Calculated properties

Calculations on In3Ga3Sb4As2 [P3m1, No. 156] with PET-MAD-S 1.6+D3(BJ) (machine-learned potential) yield a formation energy from the elements of -0.2 eV per atom. With LDA, we obtain for the vanadium boride VB4 [C2/m, No. 12] an average DOS within approximately ±0.4 eV of the Fermi level of 0.309 states/eV per atom.